Relaxed structures from a DFT study of Ag at the coincidence interface of Rh(111) with Al-terminated α-Al2O3(0001)

They can include metastable forms and reference structures, such as a clean host or a free molecule. Learned potentials proposed many of the starting structures, and made any amorphous part.

A periodic cell (AgAl32O48Rh83), relaxed in r2SCAN with the first 28 atoms held:
164
Lattice="8.0621 4.6547 0 -8.0621 4.6547 0 0 0 24.9" pbc="T T T"
O 1.308 0.843 20.363
O 2.65 3.04 20.363
O 0.077 3.103 20.363
O -2.723 3.17 20.363
O 5.339 3.17 20.363
O -3.954 5.43 20.363
O -1.381 5.367 20.363
O 4.108 5.43 20.363
O 6.681 5.367 20.363
O 1.308 5.498 20.363
O 2.65 7.694 20.363
O 0.077 7.758 20.363
Al -1.342 2.329 20.955
Al -5.374 4.656 20.955
Al 2.689 4.656 20.955
Al -1.342 6.983 20.955
Rh 0.012 1.549 23.277
Rh 2.687 1.564 23.277
Rh -4.019 3.876 23.277
Rh -1.344 3.892 23.277
Rh 1.336 3.872 23.277
Rh 4.043 3.876 23.277
Rh 6.718 3.892 23.277
Rh -2.695 6.2 23.277
Rh 0.012 6.203 23.277
Rh 2.687 6.219 23.277
Rh 5.367 6.2 23.277
Rh 1.336 8.527 23.277
Rh -1.342 0.788 0.536
Rh -5.374 3.116 0.538
Rh -2.677 3.094 0.535
Rh -0.011 3.098 0.538
Rh 2.689 3.115 0.538
Rh -6.709 5.422 0.538
Rh -4.042 5.425 0.537
Rh -1.342 5.442 0.538
Rh 1.354 5.422 0.538
Rh 4.02 5.425 0.535
Rh -2.677 7.749 0.538
Rh -0.011 7.752 0.538
Rh 0 -0.001 2.706
Rh -4.03 2.326 2.705
Rh -1.342 2.326 2.723
Rh 1.345 2.327 2.702
Rh -5.374 4.654 2.723
Rh -2.687 4.653 2.702
Rh 0.002 4.654 2.706
Rh 2.69 4.654 2.723
Rh 5.376 4.654 2.702
Rh -4.03 6.98 2.706
Rh -1.343 6.98 2.723
Rh 1.344 6.981 2.702
Rh 0.004 1.548 4.908
Rh -6.713 3.875 4.918
Rh -4.029 3.878 4.906
Rh -1.342 3.878 4.906
Rh 1.342 3.876 4.917
Rh 4.032 3.876 4.907
Rh -5.373 6.204 4.911
Rh -2.686 6.207 4.917
Rh 0.002 6.204 4.911
Rh 2.688 6.204 4.906
Rh 5.376 6.204 4.912
Rh -1.34 8.532 4.908
Rh -1.337 0.772 7.102
Rh -5.379 3.105 7.106
Rh -2.686 3.103 7.102
Rh 0.01 3.108 7.099
Rh 2.695 3.101 7.114
Rh -6.716 5.429 7.114
Rh -4.032 5.426 7.115
Rh -1.338 5.426 7.113
Rh 1.348 5.43 7.115
Rh 4.029 5.427 7.102
Rh -2.687 7.744 7.099
Rh -0.001 7.754 7.114
Rh -1.329 2.329 9.237
Rh 5.379 4.638 9.229
Rh 1.345 2.326 9.274
Rh -2.685 4.645 9.28
Rh 0.004 4.649 9.312
Rh -5.375 4.65 9.294
Rh 2.695 4.655 9.294
Rh 8.059 4.655 9.318
Rh -4.026 6.978 9.312
Rh -1.344 6.979 9.288
Rh 1.345 6.982 9.281
Rh 4.019 6.987 9.261
Rh 2.623 1.514 11.484
Rh 0.039 1.617 11.455
Rh 1.405 3.835 11.48
Rh -1.377 3.881 11.461
Rh 4.013 3.902 11.464
Rh -4.028 3.964 11.481
Rh -2.625 6.165 11.479
Rh 2.609 6.157 11.48
Ag 5.413 6.179 11.495
Rh 0 6.275 11.485
Rh -1.388 8.464 11.457
Rh 1.419 8.485 11.482
Al 4.028 2.329 13.442
Al -0.01 4.651 13.442
Al 8.051 4.66 13.413
Al 4.019 6.985 13.471
O 2.562 1.523 13.813
O 0.017 1.669 13.82
O -1.471 3.845 13.823
O 1.423 3.789 13.814
O 6.591 3.86 13.815
O -4.003 4.006 13.813
O 4.058 3.998 13.819
O -2.605 6.12 13.818
O 2.553 6.172 13.813
O 0.025 6.325 13.814
O 1.419 8.45 13.812
O 5.414 6.131 13.938
Al -1.352 2.328 14.816
Al -5.382 4.658 14.792
Al 2.681 4.652 14.796
Al -1.35 6.992 14.791
Al 1.335 2.326 15.051
Al -2.688 4.657 15.06
Al 5.368 4.667 15.074
Al 1.335 6.983 15.051
O -1.336 0.876 16.009
O -2.603 3.068 16.012
O -0.087 3.063 15.984
O -5.368 3.198 15.972
O 2.687 3.196 15.978
O -6.639 5.376 15.981
O -4.123 5.39 15.979
O 1.415 5.378 15.976
O 3.924 5.379 16.006
O -1.339 5.534 15.981
O -2.61 7.707 15.983
O -0.091 7.718 15.979
Al 0 0.002 16.922
Al -4.033 2.33 16.923
Al 4.027 2.33 16.918
Al -0.002 4.657 16.919
Al -1.345 2.328 17.406
Al -5.375 4.658 17.396
Al 2.689 4.659 17.398
Al -1.345 6.983 17.396
O 0.022 1.447 18.194
O 2.77 1.623 18.188
O -4.016 3.775 18.191
O 4.049 3.771 18.19
O 1.243 3.919 18.188
O 6.802 3.948 18.192
O -1.258 3.951 18.193
O 0.019 6.102 18.187
O -2.791 6.243 18.186
O 5.269 6.244 18.195
O 2.767 6.28 18.191
O 1.242 8.571 18.186
Al 1.345 2.329 19.243
Al -2.687 4.656 19.243
Al 5.375 4.655 19.244
Al 1.344 6.984 19.243
Al 0.001 0.002 19.496
Al -4.031 2.328 19.497
Al 4.032 2.328 19.495
Al 0.001 4.656 19.495

A periodic cell (AgAl32O48Rh83), relaxed in r2SCAN with the first 28 atoms held:
164
Lattice="8.0621 4.6547 0 -8.0621 4.6547 0 0 0 24.9" pbc="T T T"
O 1.308 0.843 20.363
O 2.65 3.04 20.363
O 0.077 3.103 20.363
O -2.723 3.17 20.363
O 5.339 3.17 20.363
O -3.954 5.43 20.363
O -1.381 5.367 20.363
O 4.108 5.43 20.363
O 6.681 5.367 20.363
O 1.308 5.498 20.363
O 2.65 7.694 20.363
O 0.077 7.758 20.363
Al -1.342 2.329 20.955
Al -5.374 4.656 20.955
Al 2.689 4.656 20.955
Al -1.342 6.983 20.955
Rh 0.012 1.549 23.277
Rh 2.687 1.564 23.277
Rh -4.019 3.876 23.277
Rh -1.344 3.892 23.277
Rh 1.336 3.872 23.277
Rh 4.043 3.876 23.277
Rh 6.718 3.892 23.277
Rh -2.695 6.2 23.277
Rh 0.012 6.203 23.277
Rh 2.687 6.219 23.277
Rh 5.367 6.2 23.277
Rh 1.336 8.527 23.277
Rh -1.342 0.789 0.539
Rh -5.373 3.116 0.539
Rh -2.678 3.095 0.54
Rh -0.012 3.099 0.538
Rh 2.689 3.116 0.541
Rh -6.708 5.423 0.539
Rh -4.043 5.426 0.54
Rh -1.342 5.443 0.54
Rh 1.353 5.422 0.541
Rh 4.019 5.427 0.54
Rh -2.678 7.75 0.539
Rh -0.012 7.753 0.539
Rh 0 0 2.709
Rh -4.027 2.326 2.715
Rh -1.342 2.33 2.725
Rh 1.343 2.329 2.704
Rh 4.028 2.326 2.714
Rh -5.373 4.654 2.725
Rh -2.687 4.655 2.704
Rh 0 4.659 2.715
Rh 2.688 4.655 2.726
Rh 5.374 4.654 2.704
Rh -1.345 6.983 2.725
Rh 1.345 6.983 2.704
Rh -2.689 1.553 4.915
Rh 0.001 1.553 4.914
Rh 2.689 1.553 4.914
Rh -6.717 3.88 4.915
Rh -4.033 3.882 4.916
Rh -1.345 3.876 4.917
Rh 1.345 3.876 4.917
Rh 4.034 3.882 4.917
Rh 6.718 3.879 4.915
Rh -2.683 6.207 4.917
Rh 0 6.205 4.914
Rh 2.684 6.207 4.917
Rh -1.363 0.788 7.092
Rh 1.364 0.788 7.093
Rh -5.383 3.11 7.131
Rh -2.693 3.105 7.115
Rh -0.001 3.093 7.131
Rh 2.695 3.106 7.115
Rh 5.385 3.108 7.13
Rh -4.027 5.436 7.114
Rh -1.341 5.425 7.115
Rh 1.343 5.423 7.115
Rh 4.025 5.436 7.115
Rh 0 7.736 7.092
Rh -4.029 2.327 9.319
Rh 4.029 2.327 9.319
Rh -1.361 2.358 9.305
Rh 1.361 2.357 9.29
Rh -5.341 4.655 9.304
Rh -2.687 4.654 9.282
Rh 0 4.657 9.319
Rh 2.687 4.656 9.296
Rh 5.34 4.654 9.29
Rh -1.362 6.953 9.304
Rh 1.361 6.953 9.291
Ag 0 0.001 9.353
Rh 2.597 1.501 11.481
Rh -0.001 1.688 11.524
Rh -1.423 3.844 11.489
Rh 1.42 3.84 11.488
Rh 6.6 3.812 11.523
Rh -4.024 3.965 11.488
Rh 4.025 3.964 11.488
Rh -2.618 6.157 11.489
Rh 2.615 6.157 11.489
Rh 5.463 6.154 11.481
Rh 0 6.309 11.481
Rh 1.461 8.464 11.524
Al 0.001 0.001 13.405
Al -4.027 2.327 13.42
Al 4.029 2.326 13.42
Al 0.001 4.659 13.419
O 2.569 1.523 13.82
O 0.034 1.665 13.822
O 1.427 3.794 13.821
O -1.459 3.853 13.82
O 6.605 3.853 13.821
O -3.995 3.994 13.821
O 4.065 3.994 13.821
O -2.605 6.12 13.821
O 5.461 6.119 13.82
O 2.573 6.178 13.82
O 0.035 6.325 13.82
O 1.426 8.449 13.822
Al -1.343 2.329 14.797
Al -5.373 4.655 14.797
Al 2.688 4.656 14.796
Al -1.343 6.983 14.797
Al 1.345 2.328 15.056
Al -2.686 4.656 15.056
Al 5.375 4.656 15.056
Al 1.344 6.983 15.056
O -1.337 0.875 15.983
O -2.605 3.051 15.982
O -0.086 3.06 15.982
O -5.368 3.202 15.982
O 2.694 3.202 15.983
O -6.635 5.378 15.984
O -4.117 5.388 15.982
O 1.427 5.378 15.983
O 3.945 5.388 15.982
O -1.337 5.529 15.982
O -2.604 7.706 15.982
O -0.086 7.715 15.983
Al 0.001 0.001 16.918
Al -4.03 2.329 16.918
Al 4.032 2.328 16.918
Al 0.001 4.656 16.918
Al -1.343 2.328 17.398
Al -5.374 4.656 17.398
Al 2.688 4.655 17.398
Al -1.342 6.983 17.398
O 0.021 1.446 18.188
O 2.772 1.623 18.188
O -4.011 3.773 18.187
O 4.052 3.773 18.187
O 1.242 3.917 18.188
O -1.26 3.95 18.188
O 6.802 3.95 18.188
O 0.021 6.1 18.188
O -2.789 6.244 18.187
O 5.273 6.244 18.188
O 2.771 6.278 18.188
O 1.242 8.571 18.188
Al 1.345 2.329 19.244
Al -2.686 4.656 19.244
Al 5.376 4.656 19.244
Al 1.345 6.983 19.244
Al 0.001 0.001 19.495
Al -4.03 2.328 19.495
Al 4.032 2.328 19.495
Al 0.001 4.656 19.495

A periodic cell (AgAl32O48Rh83), relaxed in r2SCAN with the first 28 atoms held:
164
Lattice="8.0621 4.6547 0 -8.0621 4.6547 0 0 0 24.9" pbc="T T T"
O 1.308 0.843 20.363
O 2.65 3.04 20.363
O 0.077 3.103 20.363
O -2.723 3.17 20.363
O 5.339 3.17 20.363
O -3.954 5.43 20.363
O -1.381 5.367 20.363
O 4.108 5.43 20.363
O 6.681 5.367 20.363
O 1.308 5.498 20.363
O 2.65 7.694 20.363
O 0.077 7.758 20.363
Al -1.342 2.329 20.955
Al -5.374 4.656 20.955
Al 2.689 4.656 20.955
Al -1.342 6.983 20.955
Rh 0.012 1.549 23.277
Rh 2.687 1.564 23.277
Rh -4.019 3.876 23.277
Rh -1.344 3.892 23.277
Rh 1.336 3.872 23.277
Rh 4.043 3.876 23.277
Rh 6.718 3.892 23.277
Rh -2.695 6.2 23.277
Rh 0.012 6.203 23.277
Rh 2.687 6.219 23.277
Rh 5.367 6.2 23.277
Rh 1.336 8.527 23.277
Rh -1.343 0.789 0.538
Rh -5.374 3.116 0.54
Rh -2.677 3.096 0.54
Rh -0.012 3.099 0.539
Rh 2.688 3.116 0.539
Rh -6.709 5.423 0.539
Rh -4.042 5.426 0.537
Rh -1.344 5.443 0.54
Rh 1.353 5.423 0.538
Rh 4.02 5.426 0.539
Rh -2.677 7.752 0.54
Rh -0.011 7.752 0.539
Rh -4.031 2.328 2.707
Rh -1.345 2.326 2.724
Rh 1.344 2.328 2.704
Rh -5.372 4.655 2.724
Rh -2.685 4.654 2.71
Rh 0 4.657 2.706
Rh 2.687 4.658 2.724
Rh 5.372 4.654 2.71
Rh 8.06 4.655 2.706
Rh -4.03 6.981 2.706
Rh -1.343 6.983 2.725
Rh 1.343 6.986 2.71
Rh -2.685 1.555 4.917
Rh 0 1.552 4.912
Rh 2.687 1.552 4.912
Rh -4.034 3.88 4.916
Rh -1.348 3.882 4.911
Rh 1.344 3.88 4.912
Rh 4.035 3.881 4.91
Rh -2.689 6.21 4.916
Rh -0.002 6.203 4.915
Rh 2.688 6.204 4.916
Rh -1.34 8.534 4.916
Rh 1.343 8.53 4.911
Rh -1.333 0.781 7.13
Rh -2.694 3.107 7.115
Rh -0.03 3.119 7.076
Rh 2.716 3.121 7.076
Rh 5.381 3.107 7.117
Rh -6.717 5.398 7.076
Rh -4.042 5.438 7.13
Rh -1.35 5.435 7.117
Rh 1.343 5.419 7.131
Rh 4.037 5.435 7.115
Rh -0.001 7.751 7.117
Rh 2.688 7.751 7.115
Rh -4.032 2.328 9.322
Rh -1.374 2.329 9.304
Ag 1.343 2.328 9.262
Rh -5.362 4.629 9.304
Rh -2.687 4.654 9.286
Rh -0.016 4.68 9.327
Rh 2.703 4.68 9.304
Rh 5.373 4.654 9.286
Rh -4.001 6.983 9.327
Rh -1.344 6.982 9.302
Rh 1.343 6.983 9.286
Rh -0.015 9.284 9.327
Rh -0.018 1.612 11.509
Rh -6.641 3.847 11.48
Rh -1.411 3.826 11.48
Rh 6.635 3.835 11.491
Rh 1.403 3.862 11.51
Rh -4.025 3.963 11.488
Rh 4.017 3.962 11.481
Rh -5.42 6.162 11.51
Rh -2.61 6.157 11.49
Rh 2.608 6.17 11.487
Rh 5.443 6.157 11.487
Rh 0.001 6.299 11.491
Al -0.001 0.005 13.431
Al -4.031 2.328 13.423
Al 0.005 4.654 13.431
Al -4.034 6.979 13.431
O 2.566 1.527 13.836
O 0.04 1.67 13.835
O 1.427 3.786 13.836
O 6.6 3.85 13.817
O -1.459 3.851 13.82
O -3.997 3.996 13.819
O 4.064 3.994 13.82
O -2.602 6.119 13.817
O 5.459 6.12 13.819
O 2.57 6.177 13.819
O 0.034 6.324 13.817
O 1.427 8.448 13.82
Al -1.343 2.329 14.798
Al -5.375 4.655 14.798
Al 2.689 4.655 14.798
Al -1.343 6.983 14.794
Al 1.344 2.328 15.066
Al -2.686 4.655 15.054
Al 5.375 4.655 15.054
Al 1.345 6.983 15.054
O -1.338 0.873 15.982
O -2.606 3.05 15.981
O -0.089 3.06 15.99
O -5.368 3.2 15.982
O 2.695 3.203 15.99
O -6.635 5.376 15.99
O -4.116 5.387 15.983
O 1.425 5.379 15.983
O 3.945 5.388 15.981
O -1.336 5.529 15.98
O -2.605 7.704 15.98
O -0.087 7.715 15.98
Al 0 0 16.919
Al -4.03 2.328 16.918
Al 0.001 4.657 16.919
Al -4.029 6.982 16.919
Al -1.342 2.329 17.399
Al -5.375 4.656 17.399
Al 2.689 4.654 17.399
Al -1.343 6.983 17.397
O 0.02 1.445 18.189
O 2.772 1.623 18.19
O -4.011 3.773 18.188
O 4.053 3.773 18.189
O 1.242 3.917 18.19
O 6.802 3.95 18.188
O -1.261 3.951 18.189
O 0.02 6.101 18.188
O -2.788 6.244 18.188
O 5.274 6.244 18.188
O 2.772 6.277 18.188
O 1.242 8.57 18.189
Al 1.345 2.329 19.244
Al -2.686 4.656 19.243
Al 5.376 4.656 19.244
Al 1.345 6.983 19.243
Al 0.001 0.001 19.495
Al -4.03 2.328 19.495
Al 4.032 2.328 19.496
Al 0.001 4.656 19.495

A periodic cell (AgAl32O48Rh83), relaxed in r2SCAN with the first 28 atoms held:
164
Lattice="8.0621 4.6547 0 -8.0621 4.6547 0 0 0 24.9" pbc="T T T"
O 1.308 0.843 20.363
O 2.65 3.04 20.363
O 0.077 3.103 20.363
O -2.723 3.17 20.363
O 5.339 3.17 20.363
O -3.954 5.43 20.363
O -1.381 5.367 20.363
O 4.108 5.43 20.363
O 6.681 5.367 20.363
O 1.308 5.498 20.363
O 2.65 7.694 20.363
O 0.077 7.758 20.363
Al -1.342 2.329 20.955
Al -5.374 4.656 20.955
Al 2.689 4.656 20.955
Al -1.342 6.983 20.955
Rh 0.012 1.549 23.277
Rh 2.687 1.564 23.277
Rh -4.019 3.876 23.277
Rh -1.344 3.892 23.277
Rh 1.336 3.872 23.277
Rh 4.043 3.876 23.277
Rh 6.718 3.892 23.277
Rh -2.695 6.2 23.277
Rh 0.012 6.203 23.277
Rh 2.687 6.219 23.277
Rh 5.367 6.2 23.277
Rh 1.336 8.527 23.277
Rh -1.342 0.789 0.539
Rh -5.374 3.117 0.539
Rh -2.677 3.096 0.539
Rh -0.012 3.099 0.538
Rh 2.689 3.117 0.54
Rh -6.708 5.422 0.538
Rh -4.043 5.426 0.539
Rh -1.343 5.444 0.538
Rh 1.355 5.423 0.539
Rh 4.019 5.426 0.538
Rh -2.677 7.75 0.54
Rh -0.012 7.753 0.539
Rh -1.343 2.328 2.724
Rh 1.345 2.326 2.703
Rh 4.031 2.328 2.707
Rh -8.06 4.655 2.706
Rh -5.372 4.654 2.732
Rh -2.687 4.657 2.703
Rh 0 4.657 2.706
Rh 2.685 4.654 2.731
Rh 5.373 4.655 2.703
Rh -1.344 6.986 2.732
Rh 1.343 6.983 2.703
Rh 4.03 6.981 2.706
Rh -2.687 1.552 4.912
Rh 0.002 1.552 4.911
Rh 2.685 1.554 4.916
Rh -4.034 3.88 4.911
Rh -1.344 3.88 4.911
Rh 1.347 3.882 4.912
Rh 4.035 3.88 4.916
Rh -2.688 6.204 4.917
Rh 0.002 6.203 4.915
Rh 2.689 6.21 4.915
Rh -1.344 8.53 4.912
Rh 1.34 8.534 4.916
Rh 1.334 0.78 7.131
Rh -5.38 3.109 7.116
Rh -2.713 3.12 7.077
Rh 0.027 3.119 7.077
Rh 2.695 3.109 7.115
Rh -4.04 5.435 7.114
Rh -1.342 5.421 7.131
Rh 1.351 5.433 7.117
Rh 4.038 5.438 7.13
Rh 6.717 5.4 7.077
Rh -2.686 7.749 7.115
Rh -0.002 7.751 7.116
Ag -1.344 2.328 9.27
Rh 1.373 2.329 9.291
Rh 4.031 2.328 9.321
Rh 5.36 4.629 9.291
Rh -5.374 4.654 9.299
Rh -2.703 4.679 9.291
Rh 0.015 4.68 9.327
Rh 2.685 4.655 9.3
Rh -1.344 6.984 9.299
Rh 1.343 6.982 9.287
Rh 4.001 6.983 9.327
Rh 0.014 9.284 9.327
Rh 0.02 1.607 11.509
Rh 1.406 3.823 11.481
Rh -1.404 3.869 11.509
Rh 6.638 3.851 11.48
Rh -4.017 3.961 11.48
Rh 4.025 3.962 11.487
Rh -5.447 6.16 11.486
Rh -2.614 6.168 11.487
Rh 2.605 6.16 11.49
Rh 5.411 6.159 11.508
Rh -0.001 6.299 11.49
Rh 1.423 8.486 11.49
Al 0.002 0.006 13.431
Al 4.031 2.328 13.423
Al -0.005 4.654 13.431
Al 4.035 6.978 13.432
O 2.57 1.523 13.819
O 0.03 1.672 13.835
O -1.462 3.846 13.835
O 1.426 3.792 13.819
O 6.603 3.852 13.818
O -3.996 3.994 13.819
O 4.065 3.996 13.819
O -2.603 6.12 13.819
O 5.464 6.121 13.835
O 2.57 6.177 13.817
O 0.033 6.324 13.817
O 1.429 8.447 13.817
Al -1.343 2.328 14.809
Al -5.373 4.655 14.795
Al 2.687 4.654 14.795
Al -1.344 6.984 14.794
Al 1.343 2.328 15.057
Al -2.687 4.654 15.057
Al 5.376 4.656 15.057
Al 1.344 6.983 15.054
O -1.338 0.873 15.99
O -2.606 3.051 15.99
O -0.085 3.06 15.991
O -5.368 3.2 15.98
O 2.694 3.201 15.981
O -6.635 5.376 15.983
O -4.118 5.388 15.981
O 1.425 5.377 15.98
O 3.943 5.387 15.982
O -1.337 5.53 15.982
O -2.605 7.705 15.981
O -0.086 7.716 15.98
Al 0.002 0 16.92
Al -4.031 2.328 16.92
Al 4.032 2.328 16.918
Al 0.001 4.656 16.92
Al -1.343 2.328 17.404
Al -5.374 4.656 17.397
Al 2.689 4.655 17.397
Al -1.343 6.983 17.397
O 0.021 1.445 18.19
O 2.771 1.623 18.188
O -4.012 3.773 18.189
O 4.052 3.773 18.187
O 1.243 3.917 18.189
O 6.803 3.949 18.189
O -1.26 3.951 18.191
O 0.021 6.101 18.188
O -2.789 6.244 18.187
O 5.272 6.243 18.19
O 2.771 6.277 18.188
O 1.243 8.571 18.188
Al 1.345 2.329 19.244
Al -2.687 4.656 19.244
Al 5.376 4.655 19.244
Al 1.345 6.983 19.243
Al 0.001 0.001 19.496
Al -4.03 2.328 19.496
Al 4.032 2.328 19.495
Al 0.002 4.656 19.496

A slab (AgAl32O48Rh83), relaxed in r2SCAN with the first 28 atoms held:
164
Lattice="8.0621 4.6547 0 -8.0621 4.6547 0 0 0 35.74" pbc="T T F"
O 1.308 0.843 13.251
O 2.65 3.039 13.251
O 0.077 3.103 13.251
O -2.723 3.17 13.251
O 5.34 3.17 13.251
O -3.954 5.43 13.251
O -1.381 5.367 13.251
O 4.108 5.43 13.251
O 6.681 5.367 13.251
O 1.308 5.497 13.251
O 2.65 7.694 13.251
O 0.077 7.757 13.251
Al -1.342 2.328 13.843
Al -5.373 4.655 13.843
Al 2.689 4.655 13.843
Al -1.342 6.983 13.843
Rh 0.012 1.548 16.164
Rh 2.687 1.564 16.164
Rh -4.019 3.876 16.164
Rh -1.344 3.891 16.164
Rh 1.336 3.872 16.164
Rh 4.043 3.876 16.164
Rh 6.718 3.891 16.164
Rh -2.695 6.199 16.164
Rh 0.012 6.203 16.164
Rh 2.687 6.219 16.164
Rh 5.367 6.199 16.164
Rh 1.336 8.527 16.164
Al 0.001 0.001 6.5
Al -4.03 2.328 6.5
Al 4.032 2.328 6.499
Al 0.001 4.655 6.5
O 2.576 1.531 6.707
O 0.04 1.661 6.707
O 1.42 3.793 6.707
O -1.455 3.859 6.707
O 6.607 3.859 6.707
O -3.991 3.988 6.707
O 4.07 3.988 6.707
O -2.611 6.12 6.707
O 5.451 6.12 6.707
O 2.576 6.186 6.707
O 0.04 6.315 6.707
O 1.42 8.447 6.707
Al -1.342 2.328 7.623
Al -5.373 4.655 7.623
Al 2.689 4.655 7.623
Al -1.342 6.983 7.623
Al 1.345 2.328 7.876
Al -2.686 4.655 7.876
Al 5.376 4.655 7.876
Al 1.345 6.983 7.876
O -1.342 0.876 8.884
O -2.6 3.054 8.884
O -0.085 3.055 8.884
O -5.373 3.203 8.884
O 2.689 3.203 8.884
O -6.631 5.381 8.884
O -4.116 5.382 8.884
O 1.431 5.381 8.884
O 3.946 5.382 8.884
O -1.342 5.531 8.884
O -2.6 7.708 8.884
O -0.085 7.709 8.884
Al 0.001 0.001 9.773
Al -4.03 2.328 9.773
Al 4.032 2.328 9.773
Al 0.001 4.656 9.773
Al -1.342 2.328 10.219
Al -5.373 4.655 10.219
Al 2.689 4.655 10.219
Al -1.342 6.983 10.219
O 0.011 1.448 11.09
O 2.774 1.613 11.09
O -4.02 3.776 11.09
O 4.042 3.776 11.09
O -1.257 3.94 11.09
O 1.25 3.923 11.09
O 6.805 3.94 11.09
O 0.011 6.103 11.09
O -2.781 6.251 11.09
O 2.774 6.268 11.09
O 5.281 6.251 11.09
O 1.25 8.578 11.09
Al 1.345 2.328 12.082
Al -2.686 4.655 12.083
Al 5.376 4.656 12.083
Al 1.345 6.983 12.083
Al 0.001 0.001 12.347
Al -4.03 2.328 12.347
Al 4.033 2.328 12.347
Al 0.001 4.655 12.347
Rh -1.343 0.789 18.323
Rh -5.374 3.117 18.325
Rh -2.677 3.095 18.322
Rh -0.012 3.098 18.325
Rh 2.688 3.116 18.326
Rh -6.708 5.423 18.326
Rh -4.043 5.426 18.326
Rh -1.343 5.444 18.326
Rh 1.354 5.423 18.326
Rh 4.019 5.425 18.322
Rh -2.677 7.75 18.325
Rh -0.011 7.753 18.326
Rh -4.03 2.327 20.495
Rh -1.345 2.327 20.512
Rh 1.342 2.327 20.496
Rh 4.03 2.329 20.497
Rh -8.061 4.654 20.498
Rh -5.374 4.654 20.514
Rh -2.688 4.657 20.497
Rh -0.001 4.654 20.497
Rh 2.686 4.654 20.515
Rh 5.374 4.656 20.494
Rh -1.344 6.983 20.514
Rh 1.344 6.982 20.496
Rh -2.687 1.552 22.712
Rh -0.001 1.551 22.704
Rh 2.687 1.552 22.704
Rh -6.713 3.877 22.714
Rh -4.028 3.879 22.704
Rh -1.346 3.88 22.704
Rh 1.339 3.877 22.713
Rh 4.031 3.881 22.704
Rh 6.72 3.882 22.704
Rh -2.687 6.212 22.714
Rh 0 6.207 22.704
Rh 2.688 6.206 22.704
Rh -1.345 0.778 24.914
Rh 1.342 0.781 24.91
Rh -5.376 3.106 24.904
Rh -2.687 3.102 24.914
Rh 0.002 3.105 24.903
Rh 2.693 3.105 24.911
Rh -4.034 5.427 24.911
Rh -1.341 5.428 24.91
Rh 1.347 5.435 24.911
Rh 4.033 5.432 24.914
Rh -2.687 7.756 24.904
Rh -0.005 7.759 24.911
Rh -0.009 0.007 27.088
Rh -4.018 2.321 27.102
Rh -1.358 2.32 27.108
Rh 1.34 2.334 27.075
Rh -2.687 4.644 27.087
Rh 0.004 4.649 27.075
Rh -5.38 4.65 27.081
Rh 2.696 4.661 27.094
Rh 5.375 4.671 27.102
Rh -4.024 6.982 27.077
Rh -1.351 6.981 27.081
Rh 1.346 6.989 27.076
Rh 0.041 1.548 29.235
Rh 2.686 1.551 29.236
Rh 4.001 3.845 29.235
Rh -6.715 3.876 29.237
Rh -4.051 3.921 29.234
Rh -1.327 3.917 29.235
Rh 1.337 3.876 29.236
Rh -2.689 6.212 29.237
Rh -0.002 6.206 29.236
Rh 2.643 6.199 29.236
Rh -1.318 8.497 29.234
Ag 5.372 6.206 29.636
